Computed values

Q: What does DFT (PBE) give for the neutral Cᵢ defect in orthorhombic Nb₂CN (Imm2) (32-atom simulation cell, with respect to the elemental phases)?
A: The defect formation energy is 1.6 eV.

Q: What does r2SCAN meta-GGA give for trigonal Nb₄CP₃ (P3m1)?
A: The lattice constant a is 3.323 Å and the lattice constant c is 24.94 Å.

Q: What does r2SCAN meta-GGA give for a neutral Os-on-Se antisite in OsSe2 (Pa-3) (24-atom cell) (remark: doubtful)?
A: The density of states within about 0.4 eV of the Fermi level is 0.246 states/eV per atom.

Q: What does DFT-LDA give for the (100) surface of BSbO4 (I-4) (7.2 Å film)?
A: The calculated smallest direct gap is 2.788 eV.

Task: estimate the DFT (PBE) result for the neutral V_Ge defect (site 3 of 3) in triclinic CaGe₂O₅ (P-1) (cell size N_atoms = 32).
Answer: net spin moment of the cell 4 μB and largest spin moment on one atom 0.766 μB

Q: What does DFT (PBE) give for the tetragonal intermetallic TaTiRu₂(110) surface (P4/mmm) (slab thickness = 8.7 Å)?
A: The calculated band gap is 0.0 eV.

Task: estimate the MACE-MPA-0 (machine-learned potential) result for the orthorhombic KCO₂(010) surface (Pbam) (slab thickness = 16.6 Å).
Answer: surface energy 1.1 J/m²

Q: What does PET-OMat-S (machine-learned potential) give for trigonal Ta₂Nb₂CN₃ (P3m1)?
A: The energy of formation is -1.0 eV per atom.